Calculated properties

Within HSE06, a (10-10)-oriented surface of wurtzite InP [P6_3mc] (slab thickness = 7.2 Å) is found to have a valence band maximum below the vacuum level of 5.56 eV. Experimentally, InP (F-43m) has an ionisation energy of 5.7 eV (sum of gap and electron affinity). A (11-20)-oriented surface of PbSnSeTe [R3m] (slab thickness = 8.9 Å) was studied in PBE, where its valence band maximum below the vacuum level equals 4.65 eV. The (110) surface of zinc-blende AlAs [F-43m] (6.1 Å film) was studied in HSE06@PBE, where its valence band maximum below the vacuum level equals 5.77 eV. When AlAs (F-43m) is measured, the ionisation energy is 6 eV. A (100)-oriented surface of CdZn2S2Se [Imm2] (slab thickness = 6.0 Å) was studied in HSE06@PBE, where its valence band maximum below the vacuum level equals 6.52 eV.